Calculated properties

DD-PBE0 gives Ba₂H₂O₂ClI (P3m1, trigonal) a calculated widest gap near the Fermi level of 5.866 eV and a calculated gap between filled and empty levels of 5.866 eV.
r2SCAN+D3(BJ)-ATM gives a neutral P vacancy in a sheet of CaPS3 (40-atom cell) a calculated widest gap near the Fermi level of 1.451 eV and a calculated gap between filled and empty levels of 0.816 eV.
WC gives a hafnium-on-zirconium substitution in half-Heusler ZrRhSb (substituted fraction x = 1/8) a calculated widest gap near the Fermi level of 1.175 eV and a calculated gap between filled and empty levels of 1.175 eV.
DSH gives a neutral silicon-on-germanium antisite (site 2 of 6) in Ge₁₁Si (P1, triclinic) (36 atoms per supercell) a calculated widest gap near the Fermi level of 0.780 eV and a calculated gap between filled and empty levels of 0.780 eV.